1. bare Al(111) surface, surface Al atom (bonded to 9 Al, and to Zr of the adsorbate; 0.2 Å above the adsorbate-free surface's top heavy atom) beside intact adsorbed ZrCp(NMe2)3, coverage 0.91 per nm²: r2SCAN+rVV10 (remark: partly dissociated, with a bond stretched by over 18%) shortest Al–Al bond 2.81 Å, longest Al-Al bond distance 2.90 Å, interatomic distance of the Al-Zr bond (substrate to adsorbate) 3.13 Å